Calculated properties

When Ti5Ge2Sb2 (space group Cmce) is calculated with r2SCAN meta-GGA, the width of the hyperbolic range of photon energy is 0.00 eV, the chroma C* is 2, the lightness L* is 71, the redness a* is 0.00, the yellowness b* is -2 and the least plasma energy over polarisations is 1.59 eV.

When orthorhombic LaIrCu (space group Imma, No. 74) is calculated with r2SCAN meta-GGA, the volume is 18.3 Å³/atom.